According to DFT-r2SCAN, monoclinic KAlTe2 (C2/c, #15) has a ΔE_f of -1.0 eV per atom.